Computed values

GaIn3Te2Se2 (space group P3m1, #156), -1% uniaxial strain along [1-100] by r²SCAN+D3(BJ) => calculated band gap Eg 0.73 eV
Sc2Ba2CAs2 (space group P-6m2, #187) by r2SCAN => calculated band gap Eg 0.00 eV
RhMn3N (space group Pm-3m, #221), at 12 GPa by PBE => calculated band gap Eg 0.00 eV
common salt (NaCl) (space group P6_3/mmc, #194), started as P-62m by GW (G0W0 from PBE) => calculated band gap Eg 7.15 eV [measured: NaCl (Fm-3m): band gap = 8.7 eV (single crystal, direct)]
SiGe (space group Pmm2, #25), +2.4% biaxial strain in the (001) plane by LDA => calculated band gap Eg 0.15 eV [measured: Si0.5Ge0.5 (alloy, amorphous): optical gap = 1.43 eV (film, hydrogenated a-Si,Ge:H, about 50 at.% Ge, magnetron sputtered, Tauc plot)]
Pb4As2O (space group I4/mmm) by HSE06 => calculated band gap Eg 0.00 eV
TaHf3C4 (space group Pm-3m, #221) by PBE => calculated band gap Eg 0.00 eV
Ir2TlPb2 (space group P-3m1) by r2SCAN => calculated band gap Eg 0.00 eV